## HfO2 [Pca2_1], substitutional La impurity at the Hf site paired with a substitutional Si impurity at the Hf site
DFT-HSE06 results
remark: some electrons of La_Hf–Si_Hf(-3) may be the host's own
net spin moment (charge -3): 0 μB